Calculated properties

Zr4C2SbS (P-6m2), neutral Zr vacancy (site 2 of 2), 32-atom cell, from the pure elements; r2SCAN+SOC; formation energy 4.08 eV
Mn4CrO8 (C2/m), neutral Mn vacancy (site 1 of 3), 26-atom cell, from the pure elements; DFT (PBEsol) (remark: not the ground state); formation energy 1.56 eV
ytterbium manganese antimonide (YbMnSb2) (P4/nmm), V_Sb^{0} (8-fold site), 32-atom cell, chemical potentials of the pure elements; MS1 (remark: doubtful: it includes the strain energy of another functional's geometry); formation energy 0.61 eV
Ru3Co3Ge2Si4 (Amm2), neutral Co-on-Ru antisite (next to 4 Co, 2 Ge, 2 Ru and 6 Si), 36-atom cell, from the pure elements; PET-OMat-S (machine-learned potential); formation energy 0.36 eV